We ran DFT (LDA) on Pb5RuSn3 (#38) (remark: doubtful: it includes the strain energy of another functional's geometry) and found that its formation energy referenced to the P-62m phases of RuSn8 and RuPb8 is 15.59 meV atom⁻¹.